Computed values

According to r2SCAN, dilute-limit Zn incorporation in δ′-NbN (space group P6_3/mmc, hexagonal) has a heat of solution of Zn on Nb's site of 1.83 eV, a heat of solution of Zn on Nb's site at saturation of 1.83 eV, a change of volume by one atom of Zn on Nb's site of -0.9 Å³ and a binding energy of Zn on Nb's site with a vacancy of 0.39 eV.